Q: What does HSE06 give for the (Si_Zr + Y_Zr) complex in monoclinic ZrO2 [P21/c, #14]?
A: The net magnetic moment of the defect with charge 0 is 1 μB and the net magnetic moment of the defect with charge -1 is 0 μB.

Task: estimate the HSE06 result for antisite carbon on the silicon sublattice adjacent to a vanadium-on-silicon substitution in 4H-SiC.
Answer: net magnetic moment of the defect with charge +1 0 μB, net magnetic moment of the defect with charge 0 1 μB and net magnetic moment of the defect with charge -1 2 μB